Simulation summary

According to G₀W₀@r2SCAN, Sr2AuTaO6 (P21/m, No. 11) (start: r²SCAN, carriers: holes) has a minimum directional hole effective mass (G₀W₀) of 2.99 m₀, a one-shot GW effective mass of holes in the heaviest direction of 11.3 m₀, an assured DOS mass md* for holes from G₀W₀ of 5.26 m₀, a G0W0 Fermi surface complexity factor for holes of 1.6 and an assured G₀W₀ valence-band complexity factor of 1.6. At the G₀W₀@r2SCAN level, ZnGa2GeN4 (Pmn21) (start: r²SCAN, carriers: holes) shows a minimum directional hole effective mass (G₀W₀) of 1.25 m₀, a one-shot GW effective mass of holes in the heaviest direction of 1.67 m₀, an assured DOS mass md* for holes from G₀W₀ of 2.11 m₀, a G0W0 Fermi surface complexity factor for holes of 1.7 and an assured G₀W₀ valence-band complexity factor of 1.7. At the G₀W₀@r2SCAN level, ScInTe3 (Cmc21) (start: r²SCAN, carriers: holes) shows a minimum directional hole effective mass (G₀W₀) of 0.35 m₀, a one-shot GW effective mass of holes in the heaviest direction of 0.75 m₀, an assured DOS mass md* for holes from G₀W₀ of 0.41 m₀, a G0W0 Fermi surface complexity factor for holes of 0.9 and an assured G₀W₀ valence-band complexity factor of 0.9. At the G₀W₀@r2SCAN level, disilver trioxide (Ag2O3) (Fdd2, No. 43) (start: r²SCAN, carriers: holes) shows a minimum directional hole effective mass (G₀W₀) of 3.46 m₀, a one-shot GW effective mass of holes in the heaviest direction of 5.58 m₀, an assured DOS mass md* for holes from G₀W₀ of 3.33 m₀, a G0W0 Fermi surface complexity factor for holes of 2.1 and an assured G₀W₀ valence-band complexity factor of 0.9. According to G₀W₀@r2SCAN, Cd3Te2Se (Imm2, No. 44) (start: r²SCAN, carriers: holes) has a minimum directional hole effective mass (G₀W₀) of 0.25 m₀, a one-shot GW effective mass of holes in the heaviest direction of 0.97 m₀, an assured DOS mass md* for holes from G₀W₀ of 0.47 m₀, a G0W0 Fermi surface complexity factor for holes of 1.0 and an assured G₀W₀ valence-band complexity factor of 1.0. According to G₀W₀@r2SCAN, AgMg2GaS4 (Pmn21) (start: r²SCAN, carriers: holes) has a minimum directional hole effective mass (G₀W₀) of 1.74 m₀, a one-shot GW effective mass of holes in the heaviest direction of 4.25 m₀, an assured DOS mass md* for holes from G₀W₀ of 4.21 m₀, a G0W0 Fermi surface complexity factor for holes of 4.0 and an assured G₀W₀ valence-band complexity factor of 1.9.